First-principles data

Q: What does r2SCAN on r2SCAN+rVV10 geometries give for a surface Ti atom (bonded to 7 Si, and to F and N of the adsorbate; 0.1 Å above the adsorbate-free surface's top heavy atom) beside reacted NF3 (split into N (on Si and Ti), F (on Si) and 2 × F (on Ti)) on clean C54-TiSi₂(001) (θ = 0.64 nm⁻²) (remark: the thin slab distorts; the surface is metastable, as it has a lower form; other products may be lower)?
A: The ground-state q_Bader(Ti) is 1.54 e and the net Bader charge of the core-ionized titanium atom, core-hole charge included is 1.13 e.

Task: estimate the r2SCAN on r2SCAN+rVV10 geometries result for a surface Ti atom (bonded to 5 N; 0.2 Å below the surface's top heavy atom; one of 13 alike) of bare TiN(100).
Answer: ground-state q_Bader(Ti) 1.81 e and net Bader charge of the core-ionized titanium atom, core-hole charge included 1.44 e

Task: estimate the r2SCAN result for a Ti atom (bonded to 1 O at 2.05 Å and 5 N at 2.07 to 2.23 Å; in the electrode's outer plane) in a stack of TiN(001)/HfO₂(010)/TiN(001) heterostructure with HfO₂ in the monoclinic phase (remark: one small model of the interface; the stack has a lower, rebuilt form).
Answer: q_Bader(Ti) in the ground state 1.97 e